Simulation summary

1. orthorhombic cadmium sulfide [#59], 300 K: r2SCAN+rVV10 median free path (heat carriers) 26 nm, median speed (heat carriers) 1.4 km/s, median lifetime (heat carriers) 17 ps
2. orthorhombic InAlSe3 [#36], 300 K: r2SCAN+rVV10 median free path (heat carriers) 65 nm, median speed (heat carriers) 2.0 km/s, median lifetime (heat carriers) 25 ps
3. rhombohedral Bi8Se9 [#166], 300 K: r2SCAN+rVV10 median free path (heat carriers) 19 nm, median speed (heat carriers) 1.3 km/s, median lifetime (heat carriers) 15 ps
4. orthorhombic BaTm2ZnO5 [#62], 300 K: r²SCAN median free path (heat carriers) 48 nm, median speed (heat carriers) 2.8 km/s, median lifetime (heat carriers) 16 ps
5. orthorhombic RbLiO [#62], 300 K: r²SCAN median free path (heat carriers) 3.5 nm, median speed (heat carriers) 2.7 km/s, median lifetime (heat carriers) 1.0 ps
6. tetragonal BaLa2PdO5 [#127], 300 K: r²SCAN median free path (heat carriers) 5.8 nm, median speed (heat carriers) 2.3 km/s, median lifetime (heat carriers) 3.3 ps
7. delafossite cuprous chromite, 300 K: r2SCAN+U median free path (heat carriers) 130 nm, median speed (heat carriers) 3.9 km/s, median lifetime (heat carriers) 26 ps
8. cubic Na4Ga3Ge3O12I [#218], 300 K: r²SCAN median free path (heat carriers) 68 nm, median speed (heat carriers) 2.0 km/s, median lifetime (heat carriers) 18 ps
9. orthorhombic potassium triselenide [#36], 300 K: r2SCAN+rVV10 median free path (heat carriers) 12 nm, median speed (heat carriers) 1.7 km/s, median lifetime (heat carriers) 6.2 ps
10. triclinic NiVO3 [#2], 600 K: r2SCAN+U median free path (heat carriers) 20 nm, median speed (heat carriers) 3.8 km/s, median lifetime (heat carriers) 4.2 ps
11. monoclinic AuCrS4 [#10], 600 K: r²SCAN median free path (heat carriers) 36 nm, median speed (heat carriers) 2.4 km/s, median lifetime (heat carriers) 16 ps
12. BaSr2CaTe4 [P2/m], at 600 K: r2SCAN+rVV10 median free path (heat carriers) 14 nm, median speed (heat carriers) 1.7 km/s, median lifetime (heat carriers) 7.2 ps